| crystal | space group | system | theory | remark | result |
|---|---|---|---|---|---|
| IrAl | #221 | Na_Al center | PBEsol on r2SCAN geometries | not checked against measurements; may not be converged with the cell's size | dissolution energy of Na with elemental bulk Na and Al as reference states 2.08 eV |
| amorphous InGaZnO4 (a-InGaZnO4) | - | In atom (bonded to 5 O; 3.20 Å from the defect) at an O vacancy holding one H (charge -1; as H on metal; the missing O was bonded to 3 In; nearest metals In at 1.7 Å, In at 1.8 Å, In at 2.2 Å, Zn at 3.1 Å and In at 3.2 Å) | HSE06 on r2SCAN geometries | such values missed their lab check, which had only other elements; a learned potential made the glass; it may ionize in a larger cell; metals trap two of the electrons, and in HSE06 such forms are almost never as stable as charge +1; the sign means little, as η is near 1 | ¹¹⁵In C_Q -210 MHz |
| unmodified nickel (111) | - | ordered monolayer of the thiol C12H26S (R-SH → RS* + ½ H2, R = dodecyl), areal density 4.81 nm⁻², 1-molecule supercell | rev-vdW-DF2 | this kind of calculation missed its lab check | SAM thickness (uncoated surface's top atom to molecules' top atom, H atoms excluded) 14.9 angstrom |
| the transition state in the aqueous oxidation of the Ge-H bond of Ge(GeH3)3-H (a cluster model of germanium) by H2O2 with F⁻ | - | 3 further explicit waters, etchant at 1 mol/L, its parts already together, one-step oxidation; at this point: Ge-O forms, H-O forms, Ge-H breaks, O-O breaks and H transfer | ωB97M-V/SMD//B3LYP-D4 | probably too high, as this functional overestimates saddles with a long O-O bond | Ge-H Wiberg bond order (bond to the leaving group) 0.63; IAO charge on the central Ge atom 0.07 e; net atomic charge of the leaving H from IAO population analysis 0.05 e; Wiberg bond order of the Ge–O bond being formed 0.12 |
| protonolysis reaction NbF5(g) + HBr(g) → NbBrF4(g) + HF(g) | - | - | PW6B95-D3(BJ)//ωB97X-D3(BJ) | the same calculation in ωB97M-V missed its lab check on activation energies | activation enthalpy at 298 K relative to the separated reactants on the singlet surface 30.1 kJ mol⁻¹ |
| Sn-alloyed polar Pca2₁ ZrO2 with Sn on 6.25% of cation sites | - | film constrained in plane to the (001) net of the polar phase, biaxially strained by 0%, own lowest-energy orientation, alloy modeled by one Zr30Sn2O64 SQS | HSE06 on r2SCAN+rVV10 geometries | not checked against measurements | energy relative to the polar o-phase (Pca2_1) film 0.0 meV per formula unit |
| SiO2(101) (α-cristobalite, 4.9 single silanols/nm²) | - | band of the bend of OH bonded to Si (mixed with the Si-O stretch of OH bonded to Si; motion of the slab's own bonds; 5 modes per cell) at the reacting site after the step Sn-O-H* + HfCl4 → Sn-O-HfCl3* + HCl (earlier: SnCl4 binds at O-H and loses Cl as HCl, then H2O replaces the grafted group's Cl with OH, releasing HCl (three times)), simulation cell of 1.6 nm² | PBEsol | not checked against measurements; the product may have lower forms | out-of-plane IR intensity per cell 190 km/mol |
| an N dangling bond (backed by two Si) near the interface of Si3N4 on Si(001) | - | 0.0 Å into the Si from interface 2, total charge -1, reaction: N-H + H in a bond of the channel → bare N + H2 | HISS + transition-state theory with a kT/h prefactor | one path at one site in one model; the bonds that change differ from those named; not checked against measurements | log₁₀ of the forward reaction rate (s⁻¹) including zero-point energy at 125 °C -2.8; log₁₀ of the forward reaction rate (s⁻¹) including zero-point energy at 400 °C 3.9 |
| β-Si3N4(0001) with NH2 and NH coverages of 6.0 and 6.0 nm⁻² | - | etch step (*N)2(*NH)Zr(NH2) + HF(g) + H2O(g) → (*N)2(*NH)ZrF + H2O(g) + NH3(g) (HF replacing NH2, with H2O as the proton's relay; Zr in place of the reacting Si atom; the site also has a dative bond to *NH), in-plane cell area of 1.50 nm² | r2SCAN+rVV10 | the saddle covers only a later part of the step; the saddle may be that of another motion | zero-point correction to the activation barrier (from an intermediate) -0.06 eV; transition-state ZPVE relative to that of the separated reactants 0.21 eV |
| monoclinic HfO2 | P21/c | Pd on Hf's site, charge -3, spin 1/2, about C1 symmetry, nucleus: Hf with 7 O at 2.05 to 2.32 Å, 2.91 Å from the atom with the most spin | PBEsol on HSE06 geometries | hardly checked against measurements for such a metal; the isotropic part lacks core polarization | ¹⁷⁷Hf isotropic hyperfine parameter a_iso -3.99 MHz; ¹⁷⁷Hf anisotropic hyperfine parameter b (A∥ = a + 2b) 0.27 MHz |
| AlF2(H2O)–OAl(OH)2(H2O) molecule in water | - | prior to attack on the bond marked by the dash | B3LYP-D4/C-PCM | - | distance between the central Al and the leaving O 1.817 angstrom |
| adsorbed H atom on δ-phase Ni2Si(100) (setting b < a < c) with Ni termination and a precoverage of 2.9 PF3 per nm² | - | A = 1.05 nm² | rev-vdW-DF2 | - | closest H(ads)–Ni(surf) contact 1.64 angstrom |
| zinc-blende indium phosphide | #216 | N_P-H_i complex, charge 0, spin 1/2, about C3v symmetry, nucleus: P with 4 In at 2.56 to 2.59 Å, 4.92 Å from the atom with the most spin, mean of 6 alike | HSE06 | the isotropic part lacks core polarization | ³¹P Fermi contact hyperfine constant 6.28 MHz; anisotropic part of the ³¹P hyperfine tensor, (A∥ − a_iso)/2 1.74 MHz |
| gas-phase reaction HfCpCl3 + Si(NH2)(OSiH3)3 → Hf(NHSi(OSiH3)3)CpCl2 + HCl | - | second reactant: a molecular model of an amino group on oxide; surface modeled: silicon oxynitride | ωB97M-V//ωB97X-D3(BJ) | not checked against measurements; the saddle lies below the separated products; another of the model's groups binds in the highest saddle, which may lie too low | activation enthalpy at 298 K relative to the separated reactants on the singlet surface 25.9 kJ mol⁻¹ |
| one In atom on free-standing pristine monolayer 1H-MoS2, at 6% biaxial tension | - | where it lands, in a periodic sheet of 81 atoms | HSE06+rVV10 on r2SCAN+rVV10 geometries | the spin state depends on the k-mesh | HOMO energy referenced to vacuum at the atom-bearing face -5.28 eV; lowest unoccupied molecular orbital (LUMO) energy with respect to the vacuum on the atom's side of the sheet -4.82 eV |
| amorphous In-Zn-O with In:Zn = 1:2 | - | In atom (bonded to 6 O; to 7 O without the defect; 2.45 Å from the defect) at interstitial H (charge +1; as a hydroxyl; nearest metals Zn at 2.3 Å, Zn at 2.4 Å, In at 2.5 Å, Zn at 2.5 Å and Zn at 2.6 Å) | r2SCAN | not checked against measurements; a learned potential made the glass; without the cell's charged background, about 0.2 eV higher per unit of positive charge; with the core hole its sign may differ | initial-state In 1s core-level binding energy shift relative to the In average in the defect-free film 0.44 eV; initial-state In 1s core-level shift (CLS) from the same atom's binding energy in the pristine structure 0.19 eV |
| reaction ZrCp2Cl2* + Al(CH3)2* → ZrCp2Cl* + Al(CH3)2Cl* on Al-terminated D023-ZrAl3(110) | - | - | harmonic transition-state theory on optB88-vdW//rev-vdW-DF2 | the same calculation in rev-vdW-DF2 missed its lab check on barriers; only an estimate, as no saddle converged | log10 of the forward rate constant in s⁻¹ at 200 °C, per site at unit coverages 7.6; log10 of the forward rate constant in s⁻¹ at 300 °C, per site at unit coverages 8.5; log10 of the forward rate constant in s⁻¹ at 400 °C, per site at unit coverages 9.1; log10 kb (s⁻¹ per site, unit coverages) at 300 °C 4.1 |
| bare anatase TiO2(101) | - | As atom (bonded to 3 H, and to Ti of the surface) of intact adsorbed AsH3, coverage 0.86 per nm² | HSE06 ΔSCF on r2SCAN+rVV10 geometries | not checked against measurements | ΔEB(As 3d5/2) relative to As bound to 3 H in AsH3(g) -0.34 eV |
| HfO2 on InAs(001) (In-term.) | - | O atom (bonded to 1 Si at 1.68 Å and 2 Hf at 2.15 to 2.40 Å; bonded to the added Si; 1.3 Å into the amorphous HfO2 from the interface) at an In dangling bond (backed by two As and one O) with Si in place of the In (charge +1; spin moment 1 μB; 0.1 Å into the InAs from the interface) in a stack | r2SCAN ΔSCF on HSE06 geometries | atoms' shifts narrowly missed their lab check; one small model of the interface; the mean of any spin-split line | O 1s BE shift vs. the same atom without the defect 1.35 eV |
| second transition state in the aqueous cleavage of the Si-H bond of Si(CH3)3-H (a cluster model of hydrogen-rich SiC or SiCO) by water | - | 3 further explicit waters, in pure water, direct path with no adduct; at this point: H transfer | ωB97M-V/SMD//B3LYP-D4 | - | IAO charge on the central Si atom 1.58 e; net atomic charge of the leaving H from IAO population analysis -0.56 e |
| transition state for the gas-phase protolysis reaction Ru(NH2)Cl3 + NH3 → Ru(NH2)2Cl2 + HCl | - | reaction path with spin multiplicity 1 | ωB97X-D3(BJ) | - | H-Cl distance (forming bond) 1.40 angstrom; Mayer bond order of the incipient H···Cl bond 0.72 |
| NbN | P-6m2 | Os migration by the vacancy mechanism, on N's site, paired with a vacancy of N | optB86b-vdW on r2SCAN geometries | the same calculation in r2SCAN missed its lab check; may not be converged with the cell's size | Q at fixed vacancy concentration 1.30 eV |
| AlN(0001), with three F for every four top Al atoms | - | N atom (bonded to 2 H and C, and to Al of the surface; donating 2 H bonds to F) of intact adsorbed aniline, coverage 1.00 per nm² | PBEsol ΔSCF on r2SCAN+rVV10 geometries | its lab check passed, but had no case like this; the slab has an unscreened polarization field; the slab's own field lowers the top's lines by roughly 0.55 eV against the substrate's; a bond of the surface opens | N 1s binding energy (referenced to the vacuum level of the adsorbate-free surface, calibrated to one measured line) 406.92 eV; N 1s core-level shift with respect to the substrate line 3.45 eV |
| wurtzite Al0.75Sc0.25N with Ca on 2.08% of the cation sites and O on 2.08% of the anion sites | - | stress-free, one quasi-random Al35Sc12CaN47O cell, uniform polarization reversal through the layered hexagonal structure | LDA | the same calculation in r2SCAN+rVV10 missed its lab check; real films switch at far lower fields | ideal coercive field from the steepest point of the switching energy profile, forward 13.2 MV/cm; Ec,int from the path's maximum slope, backward direction 13.0 MV/cm |